Compound & Space group & System & Functional & Remark & Substitution energy E$_{sub}$ [eV] \\
\hline
tetragonal Cd1 Hg1 S1 Te1 & P$\bar{4}$m2, No. 115 & As-for-S substitution, on 1 of 8 sublattice sites & r2SCAN+D3(BJ) & - & 1.6 \\
rhombohedral NbV$_{2}$MoO$_{6}$ (niobium vanadium molybdenum oxide) & R3, No. 146 & Ti-for-Nb substitution, on 1 of 4 sublattice sites & r2SCAN+rVV10 & doubtful: it includes the strain energy of another functional's geometry & -5.0 \\
cubic Ag1 F6 Ge1 K1 & F$\bar{4}$3m, No. 216 & Al-for-Ge substitution, on 1 of 4 sublattice sites & PET-OMat-S (machine-learned potential) & - & -2.9 \\
monoclinic HfZrTiN$_{3}$ (hafnium zirconium titanium nitride) & C2, No. 5 & O-for-N substitution (site 2 of 3), on 1 of 15 sublattice sites & DFT-PBEsol & - & -1.5 \\